First-principles data

CdSiP2 (I-42d, no. 122) by HSE06 → computed widest gap in the density of states around EF 2.018 eV, computed energy gap between occupied and unoccupied states 2.018 eV [experiment: band gap 2.25 eV]
K5F4Cl (R-3m, no. 166), neutral vacancy on the K sublattice (V_K) (site 2 of 3), 40 atoms per supercell by HSE06 → computed widest gap in the density of states around EF 6.173 eV, computed energy gap between occupied and unoccupied states 0.000 eV, total magnetization of the cell 1 μB, largest local spin magnetic moment μ_spin 0.322 μB